Calculated properties

dicobalt hexacarbonyl tert-butylacetylene adsorbed on bare Si0.5Ge0.5(100), with buckled dimers (p(2×2)), molecular adsorbate, areal density 0.41 nm⁻² / ωB97M-V//r2SCAN+rVV10 (remark: the same calculation in r2SCAN+rVV10 missed its lab check; partly dissociated, with a bond stretched by over 18%; one random arrangement of the alloy) / adsorption energy (negative if bound) -2.88 eV
amorphous oxide with a metal composition of In:Ga:Zn = 2:3:1, O atom (neighbours Ga at 1.86 Å (which has 5 O), Zn at 2.03 Å (5 O), In at 2.10 Å (6 O); 2.85 Å from the defect) at interstitial H (charge -1; as H on metal; nearest metals Zn at 1.7 Å, Zn at 2.0 Å, In at 2.4 Å, In at 2.8 Å and Ga at 3.6 Å) / r2SCAN ΔSCF (remark: not checked against measurements; a learned potential made the glass; usually not the lowest form at this charge; includes a lasting rearrangement of the glass; without the cell's charged background, about 0.2 eV higher per unit of positive charge) / core-level O 1s binding-energy shift (relative to its element's mean in the defect-free film) -1.13 eV
the aqueous cleavage of the Si-O bond of SiF3-OAl(OH)2(H2O) (a cluster model of a silicate of Al) by acid hydrolysis with H3O⁺, 3 further explicit waters, etchant at 1 mol/L, associative path / r2SCAN-D4/SMD//B3LYP-D4 (remark: this method missed its lab check; includes the metal's uptake of water; the metal may hold too few waters; forms with a further bridge, which can be much lower, were left out) / Gibbs energy of the product complex relative to the separated reactants (25 °C) -5.8 kJ/mol
a-InGaO (In:Ga = 1:2), O atom (bonded to 2 In and 1 Ga; 2.70 Å from the defect) at interstitial H (charge -1; as a hydroxyl; nearest metals Ga at 2.4 Å, Ga at 2.5 Å, Ga at 2.7 Å, Ga at 2.8 Å and In at 3.2 Å) / DFT-r2SCAN (remark: not checked against measurements; a learned potential made the glass; it may ionize in a larger cell; metals trap two of the electrons, and in HSE06 such forms are almost never as stable as charge +1; without the cell's charged background, about 0.2 eV higher per unit of positive charge; with the core hole its sign may differ) / initial-state O 1s binding-energy shift (relative to its element's mean in the defect-free film) -0.53 eV / initial-state O 1s binding-energy shift (relative to the same atom without the defect) -0.33 eV
a-GaZnO (Ga:Zn = 5:1), Ga atom (neighbours O at 1.86, 1.92, 1.92, 1.94 and 2.03 Å; nearest metal Ga at 2.83 Å; 7.41 Å from the defect) at an O vacancy (charge +1; the missing O was bonded to 4 Ga; nearest metals Ga at 1.8 Å, Ga at 2.0 Å, Ga at 2.2 Å, Ga at 2.4 Å and Ga at 3.0 Å) / LAK on r2SCAN geometries (remark: a learned potential made the glass; this form is never the stable one in HSE06) / net s spin on the atom (in its PAW sphere) 0.003 electrons / net p spin on the atom (in its PAW sphere) 0.002 electrons / net d spin on the atom (in its PAW sphere) 0.001 electrons
AlSc [Pm-3m], Ge diffusion via vacancies, from substitutional Ge on the Sc sublattice plus an Sc vacancy, the most stable pair having Ge on an Al site / optB86b-vdW on r2SCAN geometries (remark: the same calculation in r2SCAN missed its lab check; an upper bound) / activation energy of diffusion at a fixed vacancy concentration 0.73 eV
a-GaZnO (Ga:Zn = 1:1), O atom (bonded to 1 Ga and 2 Zn at 1.82 to 1.95 Å) (the highest in coupling of 3 such), non-defective cell, melt-quench realization 5 / HSE06 on r2SCAN geometries (remark: such values missed their lab check; a learned potential made the glass) / quadrupole coupling C_Q of ¹⁷O 5.20 MHz
N-terminated ε-TaN(10-11) with subsurface interstitial F, 1.2 F/nm², most stable site at a depth of 2.15–4.3 Å / rev-vdW-DF2 / height of F above the clean surface's top atoms -4.51 Å / distance from F to the nearest Ta 2.08 Å / distance from F to the nearest N 2.34 Å / Bader charge of F -0.76 e
interstitial H in a stack of monoclinic HfO2(010) between TiN(001) electrodes with 3.7 extra O per nm², 9.4×10¹³ defects/cm² in monoclinic HfO2, 4.5 Å from the electrode's outermost atomic layer at interface 1 / DFT-HSE06 (remark: one site in one model; only one void was searched; not checked against measurements) / formation energy at the electrode's Fermi level (against H2 molecules) 0.61 eV
4H-silicon carbide, Ga–Ga defect pair (Ga_Si–Ga_Si), 4H polytype, charge -1, spin 1/2, on the hexagonal site of Si and the hexagonal site of Si, about Cs symmetry, nucleus: Si with 4 C at 1.85 to 1.90 Å, 3.56 Å from the atom with the most spin, mean of 2 alike / DD-PBE0 on HSE06 geometries / net spin on the atom (in its Voronoi cell) -0.001 electrons
hydroxylated wurtzite ZnO(0001), with 5.6 bridging OH per nm², reaction O-H* + SiH(NMe2)3 → O-SiH(NMe2)2* + HNMe2 (first ligand exchange), 1.08 nm² cell / r2SCAN+rVV10 (remark: not checked against measurements; a more strongly bound state lies off this path; the polar slab has an unscreened field) / adsorption energy before reaction (negative if bound) -1.36 eV
CHCOH on the mixed aluminum/ruthenium-terminated RuAl (110) surface / detailed balance with unit sticking on optB88-vdW//rev-vdW-DF2 (remark: the same calculation in rev-vdW-DF2 missed its lab check on binding energies) / log10 of the desorption rate constant in s⁻¹ (200 °C) -16.2 / log10 of the desorption rate constant in s⁻¹ (300 °C) -10.2 / log10 of the desorption rate constant in s⁻¹ (400 °C) -6.1